Calculations on LiBa2AgO4 (P4/mmm) with r2SCAN yield an electron effective mass of 1.10 m₀.
Calculations on Mn2NiO6Tl2 (R-3) with r2SCAN+U+rVV10 yield an electron effective mass of 1.00 m₀.
With r2SCAN+rVV10, we obtain for AgLaSrTe3 (C2/m) an electron effective mass of 0.40 m₀.
Calculations on K2Po4RaSn (I-42m) with r2SCAN+rVV10 yield an electron effective mass of 0.34 m₀.
With r2SCAN+rVV10, we obtain for Br3Cs2HgI (P21/m) an electron effective mass of 0.59 m₀.
Calculations on CsLi2Cl2F (Cmcm) with r2SCAN+rVV10 yield an electron effective mass of 0.49 m₀.
Calculations on CuC8H16S4Br (I4) with r2SCAN+rVV10 yield an electron effective mass of 1.60 m₀.
With r2SCAN, we obtain for CoAsTe (P213) an electron effective mass of 1.80 m₀.
With r2SCAN, we obtain for Sr2ErNpN4 (P2/m) an electron effective mass of 0.47 m₀.
With r2SCAN, we obtain for Sr2CaMoO6 (Fm-3m) an electron effective mass of 0.96 m₀.
With r2SCAN, we obtain for MgPt2Sb2Ti (I-42d) an electron effective mass of 1.10 m₀.
With r2SCAN+rVV10, we obtain for AgPRb2S4 (P-1) an electron effective mass of 1.00 m₀.